Simulation summary

[r2SCAN+rVV10] t-ZrO2 (101) slab in vacuum (P42/nmc, 5 cation layers), indexed on a 3.6 × 3.6 × 5.2 Å cell, with 4 × (O replaced by 2 F) on each face per 45 Å² cell (remark: not checked against measurements; it may have no barrier to the lower form; only metastable): longitudinal surface stress along the 7.19 Å edge of the surface cell (negative if compressive) = 0.85 N/m, surface stress perpendicular to the 7.19 Å cell edge (tensile positive) = 3.95 N/m, magnitude of the surface shear stress along the 7.19 Å cell edge = 0.05 N/m